Computed values

ωB97M-V//ωB97X-D3(BJ) gives gaseous Ti(NH2)4 (name: tetraamidotitanium) a Ti 3d character of the added electron's orbital in the geometry-optimised anion of 86 %, a H 1s character of the added electron's orbital in the geometry-optimised anion of 8 %, a weight of the relaxed anion's excess-electron orbital outside the span of the occupied free-atom shells of 6 % and a r.m.s. radius of the attached electron's orbital in the geometry-optimised anion of 1.1 Å.
ωB97M-V//ωB97X-D3(BJ) gives gaseous Ti(vinyl)(OMe)3 (name: trimethoxo(vinyl)titanium) a Ti 3d character of the added electron's orbital in the geometry-optimised anion of 79 %, a C 2p character of the added electron's orbital in the geometry-optimised anion of 8 %, an O 2p character of the added electron's orbital in the geometry-optimised anion of 4 %, a weight of the relaxed anion's excess-electron orbital outside the span of the occupied free-atom shells of 7 % and a r.m.s. radius of the attached electron's orbital in the geometry-optimised anion of 1.4 Å.
ωB97M-V//ωB97X-D3(BJ) gives gaseous TiCl3(SMe) (name: trichloro(methanethiolato)titanium) a Ti 3d character of the added electron's orbital in the geometry-optimised anion of 78 %, a Cl 3p character of the added electron's orbital in the geometry-optimised anion of 13 %, a weight of the relaxed anion's excess-electron orbital outside the span of the occupied free-atom shells of 8 % and a r.m.s. radius of the attached electron's orbital in the geometry-optimised anion of 1.3 Å.
ωB97M-V//ωB97X-D3(BJ) predicts that gaseous TiCl(OMe)3 (name: chlorotrimethoxotitanium) has a Ti 3d character of the added electron's orbital in the geometry-optimised anion of 79 %, an O 2p character of the added electron's orbital in the geometry-optimised anion of 5 %, a Cl 3p character of the added electron's orbital in the geometry-optimised anion of 5 %, a weight of the relaxed anion's excess-electron orbital outside the span of the occupied free-atom shells of 9 % and a r.m.s. radius of the attached electron's orbital in the geometry-optimised anion of 1.2 Å.